At the r2SCAN+rVV10 level, CsInO2 (cesium indium oxide) (No. 129) shows a density of 5.87 g/cm³, an energy above competing phases of 59 meV/atom and a cohesive energy of 3.97 eV/atom.
According to r2SCAN+rVV10, defect chalcopyrite HgGa2S4 has a density of 4.96 g/cm³, an energy above competing phases of -26 meV/atom and a cohesive energy of 3.41 eV/atom. Experiment gives it a density of 4.95 g/cm³ (direct experimental density, not x-ray).
At the r²SCAN level, EuMo2Al4 intermetallic (No. 139) shows a density of 6.09 g/cm³, an energy above competing phases of 69 meV/atom, a cohesive energy of 4.27 eV/atom and a states at Fermi level of 0.65 per eV per atom.
According to r2SCAN+rVV10, CdV2O6 (cadmium vanadium oxide) (No. 64) has a density of 4.20 g/cm³ and a cohesive energy of 5.46 eV/atom. Experiment gives CdV2O6 (C2/m) a density of 4280 kg/m³.